Computed values

Q: What does DFT-r2SCAN give for V2Pd9Ga (P4/mmm)?
A: The plasma frequency is 3.22 eV, the rms Fermi velocity is 3.12 ×10⁵ m/s, the resistivity times mean free path is 16.6 ×10⁻¹⁶ Ω m², the lowest plasma frequency is 1.69 eV, the highest plasma frequency is 3.76 eV and the resistivity times mean free path along best axis is 12.5 ×10⁻¹⁶ Ω m².

Task: estimate the DFT-r2SCAN result for Gd5Si4 (Pnma).
Answer: plasma frequency 1.37 eV, rms Fermi velocity 2.20 ×10⁵ m/s, resistivity times mean free path 63.2 ×10⁻¹⁶ Ω m², lowest plasma frequency 1.10 eV, highest plasma frequency 1.58 eV and resistivity times mean free path along best axis 50.1 ×10⁻¹⁶ Ω m²

Task: estimate the DFT-r2SCAN result for Fe3Pt5 (C2/c).
Answer: plasma frequency 4.14 eV, rms Fermi velocity 4.37 ×10⁵ m/s, resistivity times mean free path 16.3 ×10⁻¹⁶ Ω m², lowest plasma frequency 3.35 eV, highest plasma frequency 4.50 eV and resistivity times mean free path along best axis 13.3 ×10⁻¹⁶ Ω m²

Task: estimate the DFT-r2SCAN result for MgCo3B2 (P6422).
Answer: plasma frequency 1.10 eV, rms Fermi velocity 1.17 ×10⁵ m/s, resistivity times mean free path 51.1 ×10⁻¹⁶ Ω m², lowest plasma frequency 0.90 eV, highest plasma frequency 1.18 eV and resistivity times mean free path along best axis 42.9 ×10⁻¹⁶ Ω m²